At the HSE level, monoclinic TlAuSe3 [C2/c] shows a computed smallest valence-to-conduction band separation at the same k-point of 1.51 eV.

According to HSE, rhombohedral TlLuTe2 [R-3m] has a computed smallest valence-to-conduction band separation at the same k-point of 2.06 eV.

At the HSEsol level, Rb3TaS4 [I-43m] shows a computed smallest valence-to-conduction band separation at the same k-point of 3.52 eV, a density of 3.68 g/cm³ and an E_hull (compound itself excluded from the hull) of 52 meV/atom.

According to HSE, K2MgSnO4 [I-4] has a computed smallest valence-to-conduction band separation at the same k-point of 4.42 eV.